Computed values

| Formula | Space group | Case | Functional | Remark | Result |
|---|---|---|---|---|---|
| monoclinic HfO2 | No. 14 | N_O-N_O pair, O sites: CN = 3 to Hf, d_avg = 2.08 Å, and CN = 3 to Hf, d_avg = 2.08 Å, M = 1 μB (q = +3), 2 μB (q = +2), metastable at q = +3 | HISS + one-dimensional multiphonon theory with HSE06 coupling | it has rearranged away from the named sites; the spin is unsure; the host also self-traps holes; the repulsion is overstated; such values missed their lab check badly, and real capture can be far faster | direct multiphonon capture cross-section at 300 K (hole capture at charge +2) 1.9e-21 cm² |
| reaction SiH2I2* → SiHI2* + H* on Si-terminated TaSi2(10-12) precovered with 7.9 CH3O per nm² | - | in-plane cell area 1.53 nm² | RPBE//rev-vdW-DF2 | the layer has a lower arrangement that the search missed; the surface itself rearranges; counts from the reactant's rearranged layer; the top may be too high, as its layer is in a higher form than the reactant's; the search may have missed a lower arrangement of the layer; may include a further rebuilding of the surface | energy of the transition state relative to the gas-phase reactant 2.96 eV |
| elementary step N2H4* ⟶ NH2NH* + H* on a Ru(0001) surface precovered with hexafluoroacetylacetonate at 1.3 nm⁻² | - | 1.59 nm² cell, hfac: hexafluoroacetylacetonate | optB88-vdW//rev-vdW-DF2 | the same calculation in rev-vdW-DF2 missed its lab check on clean surfaces' barriers | activation barrier from the adsorbed reactant 1.22 eV; reverse activation barrier from the separately adsorbed products 1.56 eV |
| gaseous AuCl(PMe3) | - | name: chloro(trimethylphosphine)gold | G0W0@ωB97X-D3(BJ)//ωB97X-D3(BJ) | not checked against measurements | binding energy of occupied level 13 (counted from the highest, with levels of like energy grouped) 22.7 eV; binding energy of occupied level 14 (counted from the highest, with levels of like energy grouped) 23.5 eV; binding energy of occupied level 15 (counted from the highest, with levels of like energy grouped) 25.5 eV |
| protolytic ligand substitution of HfF4(g) with CH3C(O)OH(g) that produces Hf(CH3C(O)O)F3(g) and releases HF(g) | - | - | r²SCAN-D4//ωB97X-D3(BJ) | the same calculation in ωB97M-V missed its lab check on transition metals' reaction enthalpies | reaction enthalpy at 298 K 1.2 kJ/mol |
| ordered In0.5Al0.5P | No. 115 | Mn_i defect, under the most favourable growth conditions for the dopant, Δμ_Mn = -0.58 eV relative to the elemental phase | r²SCAN with HSE06 band edges | a lower state may be missing; the defect may not keep this charge in a larger cell; an unsure finite-size correction; not checked against measurements | formation energy with Fermi level at valence band top (charge +3) 0.47 eV |
| F-43m 3C-SiC with Mn impurities filling 3.12% of the C sites (N_Mn = 1.5×10²¹ cm⁻³) | - | periodic array of neutral dopants, undoped r2SCAN lattice, site symmetry m, no SOC | DFT (r2SCAN) | not checked against measurements; another form is close in energy, and other methods may prefer it | shift on doping of the fourth-lowest level into which the conduction band edge splits (minority spin) 0.422 eV; spectral weight of the fourth-lowest level into which the conduction band edge splits (minority spin) 37 % |
| the Σ5 (210)[001] symmetric tilt grain boundary in CsCl-type NiAl | - | pulled along its normal at 0 K with the lateral lattice held, 88-site bicrystal 5.7 Å across at its narrowest with boundaries 14 Å apart, 450 eV cutoff, strain counted from the clean bicrystal's length, tension positive | DFT (PBEsol) | not fully relaxed | normal stress (at 15% strain) 12.3 GPa; normal stress (at 18% strain) 13.0 GPa; normal stress (at 21% strain) 12.5 GPa |
| ZrO2:La (Pca2₁, 6.25% cation-site substitution, 1.56% of O sites vacant for charge balance) | - | epitaxial constraint: polar phase (111), biaxial strain +1%, orientation of lowest energy for this phase, 1 SQS, Zr30La2O63 | HSE06 on r²SCAN+rVV10 geometries | not checked against measurements | theoretical band gap (counting any defect levels) 4.92 eV |
| the reaction 13/3 Ni2Al3(s) + Ni(dmap)2(g) → 2/3 Al2O3(s) + 29/3 NiAl(s) + 2 AlN(s) + 4 C(s) + 6 CH4(g) | - | dmap: 1-dimethylamino-2-propoxide | optB88-vdW//rev-vdW-DF2 | this method missed its lab check, putting depositions too far uphill | electronic reaction energy -15.83 eV; reaction free energy with each gas at 1 bar (200 °C) -19.67 eV; reaction free energy with each gas at 1 bar (300 °C) -20.35 eV; reaction free energy with each gas at 1 bar (400 °C) -21.01 eV |
| a-In-Ga-O (cation ratio In:Ga = 2:1) | - | O atom (bonded to 2 In and 1 Ga; 3.96 Å from the defect) at an O vacancy (charge 0; the missing O was bonded to 2 In and 1 Ga; nearest metals In at 1.7 Å, In at 1.9 Å, Ga at 2.0 Å, In at 3.6 Å and In at 3.8 Å) | DFT (r2SCAN) | not checked against measurements; a learned potential made the glass; with the core hole its sign may differ | initial-state O 1s binding-energy shift (relative to its element's mean in the defect-free film) -0.24 eV; initial-state O 1s binding-energy shift (relative to the same atom without the defect) 0.23 eV |
| zirconium carbide (ZrC) | No. 225 | Pd impurity, chemical potentials bounded by the elemental phases or spontaneous vacancy formation, competing compounds not considered | DFT (r2SCAN) | this method missed its lab check | equilibrium activation energy of diffusion by C vacancies, from its most stable site (Zr-rich) 3.09 eV; equilibrium activation energy of diffusion by C vacancies, from its most stable site (C-rich) 4.25 eV |
| monoclinic Ga2O3 | - | C_O-Mg_Ga pair, charge +2, spin 1/2, on the O site with 3 Ga at a mean 1.91 Å and the Ga site with 6 O at a mean 2.00 Å, about C1 symmetry, nucleus: C with 2 O at 1.37 to 1.40 Å and 1 Ga at 2.01 Å, part of the defect and with the most spin | hybrid DFT (HSE06) | - | isotropic ¹³C hyperfine coupling a 130 MHz; axial ¹³C hyperfine coupling b (A∥ = a + 2b) 69.9 MHz; net spin on the atom (in its Voronoi cell) 0.654 electrons; net s spin on the atom (in its PAW sphere) 0.030 electrons; net p spin on the atom (in its PAW sphere) 0.357 electrons |
| gallium phosphide (GaP) | No. 186 | WZ phase | DFT (r2SCAN) | - | Bader charge of Ga (on the site beside 4 P) 0.91 e; Bader charge of P (on the site beside 4 Ga) -0.91 e |
| low-cristobalite SiO2(101) (single-silanol coverage: 4.9 nm⁻²) | - | band of the O-H stretch of hydrogen-bonded OH bonded to Ge (the higher in wavenumber of 2 such; one mode per cell) at the reacting site before the step Ge-O-H* + HfCl4 → Ge-O-HfCl3* + HCl (earlier: GeCl4 binds at O-H and loses Cl as HCl, then H2O replaces the grafted group's Cl with OH, releasing HCl (three times)), in-plane cell area of 1.6 nm² | r²SCAN+rVV10 | - | mean length of the stretching bonds 0.978 Å; Cartesian force constant between the bond's two atoms (along the bond) 42.7 eV/Å²; hydrogen-bond length from H to O 1.90 Å |
| the second transition state in the aqueous oxidation of the Ge-Ge bond of Ge(OGeH3)3-GeH3 (a cluster model of germanium under its native oxide) by HO2⁻ | - | 3 further explicit waters, etchant at 1 mol/L, multistep oxidation; at this point: Ge-O forms, Ge-Ge breaks and O-O breaks | B3LYP-D4/C-PCM | - | Ge-Ge distance (bond to the leaving group) 2.599 Å; magnitude of the imaginary frequency 495 cm-1 |